Simulation summary

| Crystal | Method | Remark | log10 kb (s⁻¹ per site, unit coverages) at 300 °C |
|---|---|---|---|
| surface reaction Mo(CH₃)F₅(ads) + H(ads) → MoF₅(ads) + CH₄(ads) on Mo(110) | harmonic transition-state theory on optB88-vdW//rev-vdW-DF2 | the same calculation in rev-vdW-DF2 missed its lab check on barriers; only an estimate, as no saddle converged; a reactant or product has no intact minimum | -3.9 |
| bond scission of adsorbed O₃ that gives O₂* and O* on ruthenium (10-11) | harmonic transition-state theory on RPBE//rev-vdW-DF2 | it probably has a faster way to split; no saddle, as the path falls straight to the products; a reactant or product has no intact minimum | -11.2 |
| cyclo[CH(SiH₃)CHCHCHCH]* → cyclo[CH(SiH₂)CHCHCHCH]* + H* on Si-terminated tetragonal MoSi₂(112) | harmonic transition-state theory on RPBE//rev-vdW-DF2 | the surface itself rearranges | -3.0 |